We ran PET-OMat-S (machine-learned potential) on a neutral Pd interstitial in EuCoPdAl9 (space group P-6m2) (24-atom cell, from the pure elements) and found that its defect formation enthalpy ΔH_f is -0.57 eV.

We ran PBEsol on a neutral Al vacancy defect (VAl) in cubic AlF3 (32-atom cell, Al-rich growth conditions) and found that its defect formation enthalpy ΔH_f is 17.98 eV.

We ran MACE-MPA-0 (machine-learned potential) on a neutral Si vacancy defect (VSi) in α-cristobalite SiO2 (space group P41212) (24-atom cell, Si-rich growth conditions) and found that its defect formation enthalpy ΔH_f is 15.99 eV.

When a neutral Pb vacancy defect (VPb) in rock-salt PbTe (space group Fm-3m) (32-atom cell, Te-rich growth conditions) is calculated with WC (remark: doubtful: it includes the strain energy of another functional's geometry), the defect formation enthalpy ΔH_f is 1.37 eV.

We ran PBEsol on a neutral Cu interstitial in RbCu4S3 (space group P4/mmm) (32-atom cell, from the pure elements) and found that its defect formation enthalpy ΔH_f is 0.71 eV.

We ran PBE on a neutral Sc vacancy defect (VSc) (site 2 of 2) in YGaSc4N6 (space group P2/m) (24-atom supercell, referenced to the pure elements) and found that its defect formation enthalpy ΔH_f is 9.41 eV.

When a neutral O vacancy defect (VO) in Hf2CO (space group R-3m) (28-atom supercell, referenced to the pure elements) is calculated with PBE (remark: doubtful: it includes the strain energy of another functional's geometry), the defect formation enthalpy ΔH_f is 4.37 eV.

When a neutral C vacancy in Ti3CN2 (space group P-3m1) (24-atom cell, from the pure elements) is calculated with revPBE (remark: doubtful: it includes the strain energy of another functional's geometry), the defect formation enthalpy ΔH_f is 0.96 eV.

When a neutral As vacancy defect (VAs) (site 4 of 4) in Al3BAs4 (space group R3m) (32-atom supercell, referenced to the pure elements) is calculated with PBEsol (remark: doubtful), the defect formation enthalpy ΔH_f is 3.40 eV.

We ran r²SCAN+rVV10 on a neutral Mn vacancy defect (Va_Mn) in Mn2V2O7 (space group C2/m) (33-atom supercell, referenced to the pure elements) (remark: doubtful: it includes the strain energy of another functional's geometry) and found that its defect formation enthalpy ΔH_f is 3.60 eV.

When neutral La on the Y site (LaY) (4-fold site) in LaY2LuO6 (space group P3m1) (30-atom supercell, referenced to the pure elements) is calculated with PBE (remark: doubtful: it includes the strain energy of another functional's geometry), the defect formation enthalpy ΔH_f is 0.67 eV.

We ran r2SCAN on a neutral Al-on-Ga antisite in In2GaAlN4 (space group P3m1) (32-atom cell, from the pure elements) and found that its defect formation enthalpy ΔH_f is -1.80 eV.